Calculated properties

Zr3Cr2N5 (C2/m, #12) was studied in r2SCAN meta-GGA, where its enthalpy of formation equals -1.41 eV/atom.

TiMnRhGe (F-43m, #216) was studied in r2SCAN meta-GGA, where its enthalpy of formation equals -0.54 eV/atom.

Within rVV10, a sheet of TiGeTe4 (Cmc21) (1 layer) is found to have an enthalpy of formation of -0.22 eV/atom.

Within MACE-MPA-0 (machine-learned potential), CaAgAsO4 (I-4, #82) is found to have an enthalpy of formation of -1.75 eV/atom.

Th4Cu3AgAs4O4 (I-42m, #121) was studied in r2SCAN meta-GGA, where its enthalpy of formation equals -2.11 eV/atom.

ScRhSi3 (Cmmm, #65) was studied in r²SCAN+rVV10 (remark: doubtful: it includes the strain energy of another functional's geometry), where its enthalpy of formation equals -0.69 eV/atom.

Ga2AlN2As (Imm2) was studied in vdW-DF-cx (remark: doubtful: it includes the strain energy of another functional's geometry), where its enthalpy of formation equals -0.49 eV/atom.

Co2Al3 (I4/mmm, #139) was studied in PET-OMat-S (machine-learned potential), where its enthalpy of formation equals -0.49 eV/atom.

Sn3GeSi2 (Cm, #8) was studied in HSE06 hybrid DFT (remark: doubtful: it includes the strain energy of another functional's geometry), where its enthalpy of formation equals 0.12 eV/atom.

Within HSE06 hybrid DFT, Zr2TiIr2In3 (Amm2, #38) (remark: doubtful: it includes the strain energy of another functional's geometry) is found to have an enthalpy of formation of -0.71 eV/atom.

Within WC, Ba3As2Bi (P-62m) (remark: doubtful: it includes the strain energy of another functional's geometry) is found to have an enthalpy of formation of -1.00 eV/atom.

Within r2SCAN meta-GGA, Ba2Mg2BiAsH2 (P21/m, #11) is found to have an enthalpy of formation of -0.88 eV/atom.

HfTi2Te2Se4 (C2/c, #15) was studied in MACE-MPA-0 (machine-learned potential) (remark: doubtful: it includes the strain energy of another functional's geometry), where its enthalpy of formation equals -1.05 eV/atom.

SnGeTe2 (Pmc21, #26) was studied in rVV10, where its enthalpy of formation equals -0.17 eV/atom.

Within MACE-MPA-0 (machine-learned potential), ZrRu2Si2 (I4/mmm, #139) is found to have an enthalpy of formation of -0.78 eV/atom.

Within PET-OMat-S (machine-learned potential), CsCl2 (C2/m) is found to have an enthalpy of formation of -1.56 eV/atom.

WV3Se8 (Cm, #8) was studied in HSE06+D3(BJ) (remark: doubtful: it includes the strain energy of another functional's geometry), where its enthalpy of formation equals -0.76 eV/atom.

Zr2Ta2Rh (I4/mmm) was studied in r2SCAN meta-GGA, where its enthalpy of formation equals -0.33 eV/atom.

Within r2SCAN meta-GGA, In5P4Sb (Imm2, #44) is found to have an enthalpy of formation of -0.32 eV/atom.

Within r²SCAN+D3(BJ), a sheet of WMo2ReSe8 (Pm) (1 layer) is found to have an enthalpy of formation of -0.47 eV/atom.

Ti3V2Al (Cmmm) was studied in DFT (PBEsol), where its enthalpy of formation equals -0.08 eV/atom.

CsRb2Ag3As2 (R-3m, #166) was studied in DFT-LDA, where its enthalpy of formation equals -0.36 eV/atom.

beta-Zn2V2O7 (C2/m) was studied in DFT (PBEsol), where its enthalpy of formation equals -2.08 eV/atom.

Sc2CrC2 (C2/m) was studied in DFT (PBEsol), where its enthalpy of formation equals -0.42 eV/atom.

Within DFT (PBEsol), WO2 (Pbcn, #60) is found to have an enthalpy of formation of -1.99 eV/atom. Experiment gives WO2 (P21/c) a formation enthalpy of -560.7 kJ/mol (298 K).

U2SbN2 (I4/mmm, #139) was studied in PET-OMat-S (machine-learned potential), where its enthalpy of formation equals -1.26 eV/atom.

Within DFT (PBEsol), PdNi5Te6Se2 (R3m) is found to have an enthalpy of formation of -0.26 eV/atom.

SrCaHfBiO6 (Cm, #8) was studied in DFT (PBEsol), where its enthalpy of formation equals -2.65 eV/atom.

SnGe2SiS8 (P2, #3) was studied in LAK (remark: doubtful: it includes the strain energy of another functional's geometry), where its enthalpy of formation equals -0.55 eV/atom.

Within HSE06 hybrid DFT, Ga8Sb7P (P3m1, #156) is found to have an enthalpy of formation of -0.25 eV/atom.

Within optPBE-vdW, Be3ZnTe3S (R3m, #160) is found to have an enthalpy of formation of -0.53 eV/atom.

Hf3GaN2 (P63/mmc, #194) was studied in optB88-vdW, where its enthalpy of formation equals -1.52 eV/atom.